{"formula": "MnRu2Si", "sg": "Fm-3m", "case": "lattice parameters set to MnCo2Si values", "xc": "SevenNet-l3i5 (machine-learned potential)", "min. optical phonon freq. at Γ (imag. as negative) [cm⁻¹]": 254.0}
{"formula": "VSiC2", "sg": "P6_3mc", "xc": "PBEsol", "Fermi-level density of states [states/eV per atom]": 0.526, "polycrystalline shear modulus in the Voigt-Reuss-Hill approximation [GPa]": 99.51, "Hill Young's modulus EH [GPa]": 258.0, "elastic constant C11 [GPa]": 390.0, "elastic constant C12 [GPa]": 134.0, "elastic constant C13 [GPa]": 124.5}